First-principles data

formula & symmetry & case & functional & remark & substitution energy [eV] \\
\hline
W₃MoSi₈ & Pmmm & Si-site Al (next to 1 Mo, 5 Si and 4 W), site fraction 1/16 & PET-OMat-S (machine-learned potential) & - & 0.2 \\
CsAl₃ & F222 & Al-site Cd (4-fold site), site fraction 1/18 & DFT-PBE & - & 0.1 \\
SiGe & P1 & Ge-site P (site 6 of 6), site fraction 1/24 & DFT (LDA) & doubtful: it includes the strain energy of another functional's geometry & 0.2 \\
Au₅Sb & R32 & Sb-site As, site fraction 1/4 & DFT-PBEsol & doubtful & 0.4 \\
Mo₂SSeTe₂ & P3m1 & Te-site Sb (site 1 of 2), site fraction 1/8 & DFT (LDA) & doubtful: it includes the strain energy of another functional's geometry & 0.7 \\
Ga₂AlAs₃ & I4̄m2 & Al-site Mg, site fraction 1/5 & PET-MAD-S 1.6 (machine-learned potential) & - & 0.5 \\
GeSi3 & P-6m2 & B substituting for Si (site 1 of 3), 1 in 24 & DFT-PBEsol & - & 0.8 \\
Al3PSb2 & Cm & Ge substituting for P, 1 in 5 & PW91 & doubtful: it includes the strain energy of another functional's geometry & 1.6 \\
MgCdZnS3 & P3m1 & Te substituting for S (next to 3 Cd and 3 Zn), 1 in 12 & SCAN & doubtful: it includes the strain energy of another functional's geometry & 1.5 \\
LaCl₃ & P3̄ & Cl-site S, site fraction 1/18 & DFT-PBEsol & doubtful: it includes the strain energy of another functional's geometry & 2.9 \\
BiSbSeTe₂ & R3m & Sb-site Hf, site fraction 1/7 & SevenNet-l3i5 (machine-learned potential) & doubtful: it includes the strain energy of another functional's geometry & -2.0 \\
Ti₃InN₄ & Pm3̄m & N-site C (next to 6 Ti), site fraction 1/16 & DFT-PBE & doubtful: it includes the strain energy of another functional's geometry & 1.1 \\
SiSn & Pmma & S substituting for Sn, 1 in 16 & PET-OMAD-S (machine-learned potential) & - & -0.7 \\
cubic ZrN & - & N-site C, site fraction 1/16 & rVV10 & doubtful & 1.4 \\
SnGeSi₆ & P4̄2m & Sn-site Ga, site fraction 1/4 & SevenNet-0 (machine-learned potential) & - & -0.3 \\
V₆OsGe & Pm3̄ & Ge-site Ga, site fraction 1/4 & PET-OMAD-S (machine-learned potential) & - & 0.6 \\
Sn₄As₃P & Pm3̄m & Sn-site Al (next to 6 As), site fraction 1/16 & DFT-PBE & - & -0.2 \\
4H-SiC & P6₃mc & Si-site In (site 2 of 2), site fraction 1/16 & SevenNet-l3i5 (machine-learned potential) & - & 3.6 \\
Pt₅InP & P4/mmm & In-site Zn, site fraction 1/4 & DFT-PBEsol & - & 0.1 \\
Mg₆AlSn & P6̄m2 & Mg-site Ag (site 2 of 2), site fraction 1/18 & DFT-PBE & - & -0.2 \\
BeGeP₂ & I4̄2d & Be-site B, site fraction 1/8 & revPBE & doubtful: it includes the strain energy of another functional's geometry & 1.4 \\
ScCo₂Si₂ & I4/mmm & Co-site Pt, site fraction 1/10 & PET-OMat-S (machine-learned potential) & - & -0.4 \\
ZrTi4N5 & R-3m & O substituting for N (site 1 of 3), 1 in 20 & DFT-PBEsol & - & -1.6 \\
chalcopyrite ZnGeAs₂ & I4̄2d & As-site P, site fraction 1/16 & DFT (LDA) & doubtful: it includes the strain energy of another functional's geometry & -0.2 \\
Mg₂Ag & I4/mmm & Mg-site Sn, site fraction 1/18 & DFT-r2SCAN & doubtful & 0.4 \\
4H-SnS₂ & - & S-site N (site 1 of 2), site fraction 1/16 & PBE+D3(BJ) & - & 2.9 \\
Pb₆S₅Se & P2/m & Pb-site In (site 1 of 4), site fraction 1/12 & optB88-vdW & doubtful: it includes the strain energy of another functional's geometry & 0.7 \\
monoclinic KO₃Cl & - & Cl-site Se, site fraction 1/8 & SevenNet-l3i5 (machine-learned potential) & - & -1.7 \\
zincblende ScN & - & Sc-site Al, site fraction 1/16 & DFT-r2SCAN & - & 1.1 \\
InGaZnO₄ & R3m & Ga-site Hg, site fraction 1/4 & DFT-r2SCAN & doubtful: it includes the strain energy of another functional's geometry & 6.1 \\
body-centered cubic Li & - & substitutional Zr, site fraction 1/54 & DFT (LDA) & doubtful: it includes the strain energy of another functional's geometry & 2.0 \\
Hf3CN2 & P-3m1 & B substituting for C, 1 in 4 & PET-MAD-S 1.6 (machine-learned potential) & - & 1.0 \\